## MgLaRu (space group P31m), V(La)^{0} center, supercell size: 27 atoms, reference: pure elements
PET-OMAD-S (machine-learned potential) results
E_f: 3.65 eV